DFT results

SrAl4O7 (C2/c, #15), (001) biaxial strain, ε = -1% by rigid-ion Morse (force field) → strain energy E_s 1.682 meV/atom, ⟨σ_∥⟩ (tension positive) -2.186 GPa